Relaxed structures from a DFT study of these cases:
- the reaction Co* + Hhfac(g) → Co(hfac)* + H* (on O) at a top Co atom (originally bonded to 5 O) on bare CoO(100)
- a top Co atom (originally bonded to 5 O) carrying 1 hfac (the surface has 1 H on its O atoms) on bare CoO(100)

They can include metastable forms and reference structures, such as a clean host or a free molecule. Learned potentials proposed many of the starting structures, and made any amorphous part.

A slab (C5Co64F6H2O66), relaxed in r2SCAN+rVV10 with the first 32 atoms held:
143
Lattice="11.9444 0 0 2.9861 11.9028 0 0 0 25" pbc="T T F"
Co 1.493 1.45 6.023
Co 4.479 1.45 6.024
Co 7.465 1.45 6.023
Co 10.451 1.45 6.024
O 2.986 2.96 6
O 5.972 2.96 6
O 8.958 2.96 6
O 11.944 2.96 6
Co 1.493 4.425 6.023
Co 4.479 4.425 6.024
Co 7.465 4.425 6.024
Co 10.452 4.425 6.024
O 2.986 5.935 6
O 5.972 5.935 6
O 8.958 5.935 6
O 11.944 5.935 6
Co 4.479 7.401 6.023
Co 7.465 7.401 6.024
Co 10.451 7.401 6.024
Co 13.438 7.401 6.024
O 2.986 8.911 6
O 5.972 8.911 6
O 8.958 8.911 6
O 11.944 8.911 6
Co 4.479 10.377 6.023
Co 7.465 10.377 6.024
Co 10.451 10.377 6.023
Co 13.438 10.377 6.024
O 2.986 11.887 6
O 5.972 11.887 6
O 8.958 11.887 6
O 11.944 11.887 6
Co 2.988 0.024 8.1
Co 5.973 0.025 8.102
Co 8.959 0.024 8.098
Co 11.944 0.023 8.098
O 1.497 1.518 8.12
O 4.48 1.521 8.126
O 7.46 1.52 8.122
O 10.45 1.515 8.115
Co 2.985 2.997 8.111
Co 5.973 3 8.111
Co 8.956 2.999 8.101
Co 11.945 2.999 8.1
O 1.501 4.493 8.127
O 4.473 4.488 8.107
O 7.46 4.489 8.123
O 10.452 4.488 8.115
Co 2.985 5.977 8.11
Co 5.97 5.974 8.096
Co 8.956 5.971 8.097
Co 11.945 5.975 8.101
O 4.474 7.459 8.125
O 7.461 7.464 8.113
O 10.449 7.464 8.113
O 13.443 7.461 8.122
Co 2.987 8.95 8.099
Co 11.946 8.949 8.097
Co 5.97 8.95 8.097
Co 8.962 8.953 8.093
O 4.481 10.44 8.115
O 7.467 10.443 8.116
O 10.454 10.446 8.112
O 13.439 10.44 8.113
O 2.98 0.024 10.204
O 5.979 0.031 10.213
O 8.961 0.028 10.202
O 11.942 0.021 10.198
Co 1.491 1.515 10.223
Co 4.479 1.529 10.229
Co 7.462 1.522 10.228
Co 10.449 1.515 10.224
O 8.955 3.002 10.209
O 11.94 2.995 10.206
Co 1.495 4.496 10.228
Co 4.466 4.5 10.198
Co 7.456 4.487 10.241
Co 10.45 4.494 10.216
O 5.947 5.958 10.209
O 8.945 5.975 10.199
O 11.935 5.989 10.204
Co 4.479 7.468 10.238
Co 7.481 7.482 10.199
Co 10.458 7.47 10.221
Co 13.438 7.469 10.227
O 5.986 8.947 10.199
O 2.991 8.953 10.204
O 8.972 8.96 10.192
O 11.949 8.961 10.196
Co 4.482 10.44 10.218
Co 7.472 10.449 10.22
Co 10.459 10.449 10.22
Co 13.439 10.443 10.221
O 2.995 3.023 10.256
O 5.962 3.03 10.255
O 2.999 5.976 10.273
Co 2.99 0.038 12.305
Co 5.971 0.062 12.314
Co 8.965 0.082 12.306
Co 11.924 0.068 12.298
O 1.456 1.5 12.313
O 4.46 1.531 12.286
O 7.49 1.533 12.317
O 10.443 1.555 12.328
Co 11.924 3.046 12.304
Co 8.969 3.07 12.305
O 1.476 4.502 12.293
O 10.45 4.527 12.306
O 7.475 4.554 12.339
Co 8.997 6.041 12.288
Co 11.966 6.02 12.328
Co 6.107 6.108 12.258
O 4.52 7.489 12.319
O 7.52 7.542 12.302
O 10.47 7.501 12.308
O 13.427 7.54 12.31
Co 2.993 9.014 12.297
Co 5.976 9.011 12.297
Co 8.986 9.02 12.295
Co 11.949 9.014 12.301
O 4.478 10.456 12.312
O 7.473 10.47 12.316
O 10.462 10.475 12.321
O 13.44 10.487 12.325
Co 2.895 2.942 12.411
Co 6.038 2.971 12.421
O 4.531 4.507 12.419
Co 2.939 6.097 12.405
H 4.517 4.657 13.388
O 5.367 3.165 14.515
O 3.22 5.404 14.468
F 12.543 5.778 14.742
F 3.45 0.292 14.801
F 5.615 0.536 14.776
C 4.32 2.561 14.804
F 12.198 3.631 14.831
C 2.561 4.386 14.779
C 2.985 3.044 14.864
C 4.472 1.079 15.229
H 2.237 2.328 15.18
C 13.04 4.62 15.216
F 4.493 0.987 16.564
F 12.974 4.685 16.552
